Computed values

(110) rock-salt holmium monoselenide surface [Fm$\bar{3}$m, no. 225], terminated by a half layer of HoSe, with HoSe beneath by r2SCAN -> average surface stress (f$_{xx}$ + f$_{yy}$)/2 (positive in tension) 1.1 N/m